Calculated properties

At the DFT-r2SCAN level, the (010) facet of AuLa in No. 63 (5.7 Å thick film) shows a vacuum work function of 2.60 eV.
At the LDA+SOC level, the (11-20) facet of delta-tungsten mononitride (8.5 Å thick film) shows a vacuum work function of 4.78 eV. Experiment gives WN (phase not stated) a work function of 5 eV.
According to DFT-PBEsol, the (11-20) surface of RuIr in R-3m (8.1 Å film) has a vacuum work function of 4.69 eV.
According to DFT (LDA), the (100) facet of C49 titanium disilicide (5.3 Å thick film) has a vacuum work function of 4.57 eV. In experiments on TiSi2 (Fddd), the work function is 4.1 eV.